Ti₂Si₂N₅ (space group P3̄m1, No. 164) by r2SCAN+rVV10 -> density 4.08 g/cm³, cohesive energy 6.35 eV/atom, states at Fermi level 0.14 per eV per atom
SrBeGe (space group P63/mmc) by r²SCAN -> density 4.25 g/cm³, cohesive energy 3.61 eV/atom, states at Fermi level 0.203 per eV per atom
BiTlF₄ (space group P2₁/m, No. 11) by r2SCAN+rVV10 -> energy of formation -2.43 eV per atom
chalcopyrite cadmium tin arsenide by HSE -> calculated least direct gap 0.28 eV [expt.: band gap = 0.26 eV (chalcopyrite, 0 K)]